formula & space group & functional & result \\
\hline
BaSr2V2O8 & R-3m, no. 166 & r2SCAN & CBM effective mass 2.90 m0 \\
La6Ge3TeS2 & C2/m & r2SCAN+rVV10 & reflection dip wavelength λ_dip 550 nm; reflectance at the dip 30 % \\
CrTa2F12 & P-1, no. 2 & r2SCAN+U+rVV10 & size of the spin moment per chromium atom with spin-orbit interaction included 3.15 μB; net spin magnetisation including spin-orbit coupling 4.00 μB per formula unit \\
cubic strontium stannate & - & r2SCAN & density of states effective mass for electrons 0.23 m0; conduction-band effective DOS at room temperature 2.7e+18 cm^-3; splitting between the lowest and second-lowest conduction bands 3.59 eV; mh 1.9 m0; m*_DOS,h 5.4 m0; valence-band effective DOS at room temperature 3.2e+20 cm^-3 \\
calcium iridate & P6_322, no. 182 & r2SCAN & mean Ir spin magnetic moment including the spin polarization it induces 0.43 μB \\
K5NbO4Cl2 & Amm2 & r2SCAN & potassium 3p occupation number per atom 6.0; band center ε_3p − E_VBM of occupied K states -11.76 eV; niobium 4d occupation number per atom 2.8; band center ε_4d − E_VBM of occupied Nb states -2.16 eV; oxygen 2p occupation number per atom 5.0; band center ε_2p − E_VBM of occupied O states -1.04 eV \\
NaLi2PS4 & I-42m, no. 121 & HSE06 & calculated minimum direct band gap 3.58 eV; calculated energy gap including spin-orbit interaction 3.57 eV \\
BaYAgTe2Se & Cmcm, no. 63 & r2SCAN+rVV10 & CBM effective mass 0.53 m0 \\
Ag3TiTe4 & P-43m, no. 215 & r2SCAN+rVV10 & reflection dip wavelength λ_dip 460 nm; reflectance at the dip 21 % \\
Ta3CSe3 & R-3, no. 148 & r2SCAN+rVV10 & K0 64 GPa \\
Fe8Co2Ni & C2/m & r2SCAN & C44 124 GPa; C55 124 GPa; C66 125 GPa; C15 20.8 GPa; C25 -0.2 GPa; C35 -21.2 GPa \\
Mg2Pt3Sb & R-3m & r2SCAN & formation energy from the elements -0.6 eV/atom \\
HfAu2Zn8 & Immm, no. 71 & r2SCAN & reflectivity at 450 nm 63 %; reflectivity at 550 nm 63 %; reflectivity at 633 nm 62 %; reflectivity at 650 nm 63 % \\
LaMgPd2Al & P4/nmm, no. 129 & r2SCAN & width of the hyperbolic frequency range 0.00 eV; mean imaginary part of the interband dielectric function from 800 to 2500 nm 36 \\
Y2HfPt9 & P4/mmm, no. 123 & r2SCAN & reflectivity at 450 nm 63 %; reflectivity at 550 nm 60 %; reflectivity at 633 nm 55 %; reflectivity at 650 nm 54 % \\
Cu3Ga4Se8 & P-4, no. 81 & r2SCAN & dNN(Cu–Se) 2.39 Å; dNN(Ga–Se) 2.39 Å \\
cesium dihydrogen arsenate & Fdd2, no. 43 & HSE06 & calculated minimum direct band gap 6.06 eV; calculated energy gap including spin-orbit interaction 6.06 eV \\
Na3ErY2S6 & C2/m & r2SCAN & average QTAIM charge of Na 0.87 e; average QTAIM charge of Er 1.98 e; average QTAIM charge of Y 2.03 e; average QTAIM charge of S -1.44 e \\
Rb2Li2PaTe4 & C2/m, no. 12 & r2SCAN+rVV10 & Li quadrupolar coupling magnitude 0.029 MHz; frequency of the uppermost Li NQR line 0.015 MHz \\
ordered Hf0.5Ti0.5PdCuAl & P-4m2, no. 115 & r2SCAN & D(EF) with spin-orbit interaction 0.43 per eV per atom \\
Y7AsS5 & Cmcm, no. 63 & r2SCAN & spontaneous magnetization 0.026 T; P(EF) 3 % \\
Ba2BiMgSe5 & Cmc21 & r2SCAN+rVV10 & ħω_p 1.41 eV; square root of the mean-square Fermi velocity 1.97 ×10⁵ m/s; ρ0λ product 53.3 ×10⁻¹⁶ Ω m²; minimum plasma frequency 0.96 eV; ħω_p (max) 1.81 eV; ρ × λ (best axis) 36.0 ×10⁻¹⁶ Ω m² \\
La2Rh4GeAs3 & P-4m2, no. 115 & r2SCAN & product of resistivity and electron mean free path along the least favourable axis 51.9 ×10⁻¹⁶ Ω m²; charge-current spin polarization Pj 5 % \\
TeSe & P2_12_12_1, no. 19 & r2SCAN+rVV10 & energy above the ground-state hull 83 meV per atom; cohesion energy 2.54 eV/atom; ρ 4.92 g/cm^3; formation enthalpy with spin-orbit coupling 0.066 eV/atom \\